- AuHf$_2$(001) surface in I4/mmm, 5.9 Å film: PET-OMat-S (machine-learned potential) surface energy 2.4 J/m2
- BiSbSTe2 in R3m, sheet, 1 layer: PBE+D3(BJ) formation energy -0.1 eV/atom
- Ta$_8$C$_5$ in R-3m, neutral tantalum vacancy (V$_{Ta}$) (3-fold site), 26-atom cell: BLYP density of states within about 0.4 eV of the Fermi level 0.437 states/eV per atom
- SnCu$_2$Li(10-10) surface in P6$_3$/mmc, 7.3 Å film: DFT-LDA mean distance to the nearest neighbour 2.430 Å, distance between the film's outermost nuclei 6.061 Å, shortest distance between two atoms 2.377 Å